DFT results

formula; space group; case; method; remark; result
PdCuSn2; P-3m1; (11-20) surface, 4.1 Å film; HSE06; doubtful; work function 4.4 eV
ordered LiBiSe0.75S0.25; Cm; -; r²SCAN; -; excess enthalpy over a mechanical mixture of P21/m LiBiS and P21/m LiBiSe 0.492 meV/atom